First-principles data

2H-aluminum nitride, B interstitial, in the q = +3 charge state by DFT-HSE06 (remark: from a small supercell, whose images affect the defect strongly) → B-N bond length (3 nearest N atoms) 1.50 Å, radial force constant k<sub>r</sub> between B and each of its 3 nearest N neighbours 13.1 eV/Å², B-Al bond length (3 nearest Al atoms) 2.18 Å, radial force constant k<sub>r</sub> between B and each of its 3 nearest Al neighbours 8.6 eV/Å²